{"compound": "Hf3TiAs4", "space_group": "P3m1", "method": "PBEsol+DMFT", "largest lasting moment of a d shell in the paramagnet [μB]": 0.121, "largest instantaneous moment of a d shell [μB]": 1.623, "mass enhancement of the quasiparticles": 1.082}
{"compound": "zinc blende beryllium sulphide", "system": "Pd atom occupying a Be lattice site, 1 out of 27", "method": "PBEsol+DMFT", "largest lasting moment of a d shell in the paramagnet [μB]": 0.559, "largest instantaneous moment of a d shell [μB]": 0.980}